PBE+D3(BJ) gives Sr2PbSnF8 (P4mm) a volume of 16.4 Å³ per atom.
PBEsol gives YSc2InN4 (R-3m, rhombohedral) (uniaxial ε_[0001] = -3.6%, ε⊥ = 0) (remark: without LO-TO splitting) a highest-frequency Γ mode without LO–TO splitting of 629 cm-1.